[ωB97M-V//ωB97X-D3(BJ)] gas-phase release of a singly charged hydrogen cation from RuHCl2⁺ to form RuCl2 (remark: not checked against measurements): D(0 K) = 5.93 eV
[ωB97M-V//ωB97X-D3(BJ)] gas-phase dissociation Zn(iBu)⁺ → Zn + iBu⁺ (rearranged) (remark: not checked against measurements; unsure, as CCSD(T) disagrees): D(0 K) = 0.12 eV
[ωB97M-V//ωB97X-D3(BJ)] gas-phase dissociation AlMe(nPr)⁺ → Al(nPr)⁺ + CH3 (remark: not checked against measurements): D(0 K) = 3.38 eV
[ωB97M-V//ωB97X-D3(BJ)] gas-phase dissociation n-C6H14⁺ → CH3CH2CH2CH2CH2 + CH3⁺, parent molecule: hexane (remark: not checked against measurements): D(0 K) = 3.67 eV
[ωB97M-V//ωB97X-D3(BJ)] gas-phase dissociation SiCl(NMe2)3⁺ → Si(NMe2)3 + Cl⁺ (remark: not checked against measurements): D(0 K) = 10.56 eV
[ωB97M-V//ωB97X-D3(BJ)] gas-phase dissociation MgH(OMe)⁻ → MgH + OCH3⁻ (remark: not checked against measurements): D(0 K) = 2.76 eV
[ωB97M-V//ωB97X-D3(BJ)] the gas-phase dissociation Mo(cod)(CO)⁻ → Mo(cod)⁻ + CO, cod: 1,5-cyclooctadiene (remark: not checked against measurements; a ground state's spin is unsure; spin-contaminated): D(0 K) = 1.78 eV
[ωB97M-V//ωB97X-D3(BJ)] gas-phase dissociation GaMe2(NC4H8)⁻ → GaMe2 + NC4H8⁻, ligand: pyrrolidino (remark: not checked against measurements; the ion is at best metastable): D(0 K) = 2.65 eV
[ωB97M-V//ωB97X-D3(BJ)] the gas-phase dissociation GaMe2(CH2Ph)⁻ → GaMe(CH2Ph) + CH3⁻ (remark: not checked against measurements): D(0 K) = 3.30 eV
[ωB97M-V//ωB97X-D3(BJ)] loss of neutral NCO from SiCl(NCO)⁻ to form SiCl⁻ in the gas phase (remark: not checked against measurements): D(0 K) = 4.77 eV
[ωB97M-V//ωB97X-D3(BJ)] the gas-phase dissociation MgCp(SH)⁺ → Mg(SH) + Cp⁺ (remark: not checked against measurements): D(0 K) = 3.30 eV
[ωB97M-V//ωB97X-D3(BJ)] gas-phase dissociation MoCp2H⁻ → MoCpH⁻ + Cp (remark: not checked against measurements): D(0 K) = 4.67 eV
[ωB97M-V//ωB97X-D3(BJ)] reaction TaH2Cl3⁺(g, rearranged) → TaH2Cl2⁺(g) + Cl(g) (remark: not checked against measurements): D(0 K) = 3.40 eV
[ωB97M-V//ωB97X-D3(BJ)] gas-phase dissociation IrCp(CO)(CNMe)⁻ → Ir(CO)(CNMe) + Cp⁻, CNMe: methyl isocyanide (remark: not checked against measurements; the ion is at best metastable; a dipole-bound anion wouldn't show in this basis): D(0 K) = 1.80 eV
[ωB97M-V//ωB97X-D3(BJ)] gas-phase dissociation Ti(MeCp)I3⁻ → Ti(MeCp)I2 + I⁻ (remark: not checked against measurements; far from the other functionals): D(0 K) = 1.88 eV
[ωB97M-V//ωB97X-D3(BJ)] the gas-phase dissociation SiF3(Me-amd)⁺ → SiF3 + Me-amd⁺ (rearranged), Me-amd: N,N'-dimethylacetamidinato (remark: not checked against measurements): D(0 K) = 4.47 eV
[ωB97M-V//ωB97X-D3(BJ)] CF3⁻ + Si(CF3)2 fragmentation channel of gas-phase Si(CF3)3⁻ (remark: not checked against measurements): D(0 K) = 4.10 eV
[ωB97M-V//ωB97X-D3(BJ)] gas-phase dissociation CoCl(tmeda)⁺ → Co(tmeda)⁺ + Cl, tmeda: tetramethylethylenediamine (remark: not checked against measurements): D(0 K) = 4.00 eV
[ωB97M-V//ωB97X-D3(BJ)] the gas-phase dissociation Hf(NMe2)4⁻ → Hf(NMe2)3⁻ + NMe2 (remark: not checked against measurements; the ion is at best metastable): D(0 K) = 3.32 eV
[ωB97M-V//ωB97X-D3(BJ)] gas-phase release of a singly charged iodine cation from TiI2⁺ to form TiI (remark: not checked against measurements; includes a large, rough spin-orbit shift): D(0 K) = 5.79 eV
[ωB97M-V//ωB97X-D3(BJ)] GeH(NH2)⁺ + NH2 dissociation channel of isolated GeH(NH2)2⁺ (remark: not checked against measurements): D(0 K) = 4.25 eV
[ωB97M-V//ωB97X-D3(BJ)] the gas-phase dissociation SiFCl3⁻ → SiFCl2 + Cl⁻ (remark: not checked against measurements): D(0 K) = 1.85 eV
[ωB97M-V//ωB97X-D3(BJ)] gas-phase release of a singly charged hydrogen cation from H2CS⁺ to form HCS (remark: not checked against measurements): D(0 K) = 8.11 eV
[ωB97M-V//ωB97X-D3(BJ)] gas-phase dissociation SiMe2(SiMe3)⁺ → SiMe(SiMe3) + CH3⁺ (remark: not checked against measurements): D(0 K) = 6.64 eV
[ωB97M-V//ωB97X-D3(BJ)] gas-phase dissociation HfF4(NCMe)⁻ → HfF3(NCMe) + F⁻, NCMe: acetonitrile (remark: not checked against measurements): D(0 K) = 3.97 eV
[ωB97M-V//ωB97X-D3(BJ)] gas-phase dissociation SnMe2Cl2⁻ → SnMeCl2 + CH3⁻ (remark: not checked against measurements): D(0 K) = 4.00 eV
[ωB97M-V//ωB97X-D3(BJ)] the gas-phase dissociation TaO2Cl⁻ → TaO2⁻ + Cl (remark: not checked against measurements): D(0 K) = 5.12 eV
[ωB97M-V//ωB97X-D3(BJ)] gas-phase dissociation InMe(NEt2)⁺ → In(NEt2) + CH3⁺ (remark: not checked against measurements): D(0 K) = 4.86 eV
[ωB97M-V//ωB97X-D3(BJ)] gas-phase fragmentation [Pd(OH)]⁻ → [OH]⁻ + Pd (remark: not checked against measurements): D(0 K) = 1.66 eV
[ωB97M-V//ωB97X-D3(BJ)] the gas-phase dissociation WCl5(AsH3)⁺ → WCl4(AsH3) + Cl⁺ (remark: not checked against measurements; far from the other functionals): D(0 K) = 7.17 eV
[ωB97M-V//ωB97X-D3(BJ)] gas-phase dissociation GaMe(OH)⁺ → Ga(OH)⁺ + CH3 (remark: not checked against measurements): D(0 K) = 3.79 eV
[ωB97M-V//ωB97X-D3(BJ)] the gas-phase dissociation AsH2(OiPr)⁺ → AsH(OiPr) + H⁺ (remark: not checked against measurements; the ion is at best metastable): D(0 K) = 7.46 eV